Computed values

We ran r²SCAN on a two-dimensional crystal of tin(II) selenide (SnSe) (-1% in-plane biaxial strain) (remark: doubtful: it relaxed to a cell whose proportions differ from the given one's by over 8%) and found that its energy relative to the unstrained cell is 1.395 meV/atom and its mean in-plane stress, positive in tension is -0.468 N/m.

When rhombohedral ordered Mg<sub>0.5</sub>Cd<sub>0.5</sub>HfO<sub>3</sub> (R3) ([0001]–[11-20] shear strain: +3.38%) is calculated with GGA-PBEsol, the energy relative to the unstrained cell is 2.196 meV/atom and the shear stress is 1.718 GPa.

We ran GGA-PBEsol on trigonal ordered Ge<sub>0.375</sub>Si<sub>0.625</sub> (P3m1) ([1-100]–[0001] shear strain: +2.25%) and found that its energy relative to the unstrained cell is 1.479 meV/atom and its shear stress is 0.998 GPa.

When hexagonal gallium(III) nitride ((0001) in-plane biaxial strain of -1.5%) is calculated with GGA-PBEsol, the energy relative to the unstrained cell is 7.179 meV/atom and the mean in-plane stress, positive in tension is -6.803 GPa.

We ran PET-MAD-S 1.6 (machine-learned potential) on rhombohedral PdAu (R-3m) ((10-10) in-plane biaxial strain of +3.6%) and found that its energy relative to the unstrained cell is 17.84 meV/atom and its mean in-plane stress, positive in tension is 5.024 GPa.

We ran MACE-MPA-0 (machine-learned potential) on cubic lead nickel tungstate (Pb<sub>2</sub>NiWO<sub>6</sub>) (Fm-3m) (-2% uniaxial deformation along [001]) and found that its energy relative to the unstrained cell is 2.773 meV/atom and its uniaxial stress, positive in tension is -3.485 GPa.

When Al1 Cl6 Cs2 Na1 (Fm-3m) (-3% (001) biaxial strain) is calculated with GGA-PBEsol, the energy relative to the unstrained cell is 8.382 meV/atom and the mean in-plane stress, positive in tension is -1.812 GPa.

When trigonal ordered Ge<sub>0.75</sub>Si<sub>0.25</sub> (P-3m1) ((11-20) in-plane biaxial strain of -1%) is calculated with PET-OMAD-S (machine-learned potential), the energy relative to the unstrained cell is 2.029 meV/atom and the mean in-plane stress, positive in tension is -1.496 GPa.

When trigonal In<sub>6</sub>PAs<sub>3</sub>Sb<sub>2</sub> (P3m1) ((0001) in-plane biaxial strain of +2.4%) is calculated with SevenNet-0 (machine-learned potential), the energy relative to the unstrained cell is 6.354 meV/atom and the mean in-plane stress, positive in tension is 1.693 GPa.

When orthorhombic ordered Si<sub>0.5</sub>Ge<sub>0.5</sub> (Pmma) ((010) in-plane biaxial strain of -3%) is calculated with Tersoff (force field), the energy relative to the unstrained cell is 24.38 meV/atom and the mean in-plane stress, positive in tension is -6.379 GPa.

When orthorhombic MgHfFe<sub>2</sub>Pt<sub>2</sub> (Imm2) ((001) in-plane biaxial strain of +2%) is calculated with MACE-MPA-0 (machine-learned potential), the energy relative to the unstrained cell is 9.092 meV/atom and the mean in-plane stress, positive in tension is 4.461 GPa.

We ran PET-OMat-S (machine-learned potential) on trigonal Ni<sub>2</sub>In<sub>3</sub> (P-3m1) ((0001) in-plane biaxial strain of -1%) and found that its energy relative to the unstrained cell is 2.016 meV/atom and its mean in-plane stress, positive in tension is -1.807 GPa.

We ran GGA-PBE on orthorhombic ordered Hg<sub>0.2</sub>Zn<sub>0.8</sub>Se<sub>0.8</sub>Te<sub>0.2</sub> (Imm2) (+2.4% (001) biaxial strain, out-of-plane dimension fixed) and found that its energy relative to the unstrained cell is 9.292 meV/atom and its mean in-plane stress, positive in tension is 2.378 GPa.

When tetragonal Sr<sub>3</sub>ZrTi<sub>2</sub>O<sub>9</sub> (P4/mmm) ((110) in-plane biaxial strain of +1%) is calculated with MACE-MPA-0 (machine-learned potential), the energy relative to the unstrained cell is 2.591 meV/atom and the mean in-plane stress, positive in tension is 3.101 GPa.

We ran GGA-PBEsol on β-germanium(IV) nitride (P6<sub>3</sub>/m) (+1% (0001) biaxial strain, out-of-plane dimension fixed) and found that its energy relative to the unstrained cell is 3.433 meV/atom and its mean in-plane stress, positive in tension is 4.341 GPa.

We ran LDA on rhombohedral PbTiS<sub>3</sub> (R3m) (+1% uniaxial deformation along [11-20]) and found that its energy relative to the unstrained cell is 0.639 meV/atom and its uniaxial stress, positive in tension is 0.962 GPa.

When orthorhombic Co<sub>3</sub>GeSi<sub>2</sub> (Cmmm) ((010) in-plane biaxial strain of +1%) is calculated with PET-OMat-S (machine-learned potential), the energy relative to the unstrained cell is 1.355 meV/atom and the mean in-plane stress, positive in tension is 1.848 GPa.

We ran GGA-PBE on tetragonal SrPbTi<sub>2</sub>O<sub>6</sub> (P4/mmm) ((001) in-plane biaxial strain of -1.2%) and found that its energy relative to the unstrained cell is 3.762 meV/atom and its mean in-plane stress, positive in tension is -4.163 GPa.

When wurtzite zinc(II) selenide (P6<sub>3</sub>mc) (+0.8% uniaxial deformation along [0001]) is calculated with LDA, the energy relative to the unstrained cell is 0.453 meV/atom and the uniaxial stress, positive in tension is 0.825 GPa.

When rhombohedral boron subphosphide (B<sub>6</sub>P) (R-3m) ((10-10) in-plane biaxial strain of +2%) is calculated with CHGNet 0.3.0 (machine-learned potential), the energy relative to the unstrained cell is 4.158 meV/atom and the mean in-plane stress, positive in tension is 3.490 GPa.

We ran PET-MAD-S 1.6+D3(BJ) (machine-learned potential) on nevskite (bismuth monoselenide) (P-3m1) ((0001) in-plane biaxial strain of -0.8%) and found that its energy relative to the unstrained cell is 0.696 meV/atom and its mean in-plane stress, positive in tension is -0.466 GPa.

When zinc-blende magnesium sulphide (+1.5% uniaxial deformation along [111]) is calculated with PBE+D3(BJ), the energy relative to the unstrained cell is 1.180 meV/atom and the uniaxial stress, positive in tension is 1.154 GPa.

We ran GGA-PBEsol on orthorhombic LiCuS<sub>2</sub> (Pnnm) (-4.5% (010) biaxial strain, out-of-plane dimension fixed) and found that its energy relative to the unstrained cell is 30.72 meV/atom and its mean in-plane stress, positive in tension is -7.337 GPa.

When orthorhombic ScCoSi (Pnma) (-2.25% [100] uniaxial strain, lateral dimensions fixed) is calculated with GGA-PBEsol, the energy relative to the unstrained cell is 5.781 meV/atom and the uniaxial stress, positive in tension is -5.854 GPa.